| crystal | space group | functional | calculated VBM–CBM gap [eV] |
|---|---|---|---|
| RbKMoSe4 | P2_1/m | HSE06 | 1.66 |
| LuAsSe | Pnma | HSE06 | 0.00 |
| CsCdBrCl2 | P4/mmm | HSE06 | 2.60 |
| SrMg4In | Pmma | r2SCAN | 0.00 |